DFT results

- RuV$_{11}$ (Immm), (001) slab, t$_{film}$ = 18.7 Å: DFT-r2SCAN work function 4.85 eV
- Ti6CrGa5 (Immm), (001) surface, 18.0 Å film: DFT-r2SCAN work function 4.33 eV
- SeTe$_{2}$Y$_{3}$ (I4/mmm), (110) slab, t$_{film}$ = 5.9 Å: HISS work function 3.15 eV
- AuBi$_{2}$Ni (P$\bar{3}$m1), (10$\bar{1}$0) slab, t$_{film}$ = 7.5 Å: DFT-r2SCAN work function 4.33 eV
- PtTi$_{2}$ (I4/mmm), (100) slab, t$_{film}$ = 7.8 Å: DFT-PBEsol work function 3.82 eV
- B$_{4}$CaNb, (11$\bar{2}$0) thin film, thickness ≈ 8 Å, Ba substituted for the outermost Ca: DFT-PBEsol work function 2.58 eV
- AlIn$_{2}$Ir$_{2}$NiTi$_{3}$, (010) thin film, ≈13-Å-thick layer, indices in the ordered crystal's lattice basis: DFT-PBEsol work function 4.46 eV
- Nb$_{2}$Si (I4/mcm), (101) slab, t$_{film}$ = 3.9 Å: DFT (LDA) work function 4.31 eV